compound & symmetry & functional & absorption cross section per unit volume of a small sphere in water from 400 to 700 nm [μm²/μm³] & absorption cross section per unit volume of a small sphere in water from 700 to 1350 nm [μm²/μm³] \\
\hline
ScCuP2 & P4/nmm, #129 & r2SCAN meta-GGA & 14 & 5.9 \\